Calculated properties

crystal; symmetry; case; functional; remark; cell spin magnetic moment [Bohr magnetons]; maximum atom-resolved spin moment [Bohr magnetons]
monoclinic GeSi2N4; P21/m, #11; nitrogen-site oxygen (site 3 of 4), substitution level 1/16; GGA-PBEsol; -; 1; 0.122
WMoSe4; P-3m1; Nb substituting for W, 16.7% Nb; PBE+D3(BJ); doubtful; 0.485; 0.083
InGaSe2; -; indium-site zinc in a sheet, substitution level 1/8; GGA-PBEsol; doubtful: the moment doesn't fit the electron count, so bands are partly filled on this k-mesh; 0.501; 0.035
orthorhombic HfZrO4; Pmn21, #31; neutral missing zirconium atom, cell size N_atoms = 24; DFT-LDA; -; 4; 0.789
In2Ga2PAs3; R3m; neutral In vacancy (next to 3 As and 1 P), 32-atom cell; GGA-PBE; doubtful; 0.961; 0.244
rutile GeO2; P42/mnm; Ag substituting for Ge, 1 in 8; r²SCAN; doubtful; 0.500; 0.203
Ruddlesden-Popper Ba2ZrO4; -; zirconium-site antimony, substitution level 1/5; vdW-DF-cx; -; 1; 0.245
hexagonal MoSSe; P-6m2, #187; selenium-site chlorine, substitution level 1/8; r²SCAN+rVV10; doubtful; 0.127; 0.039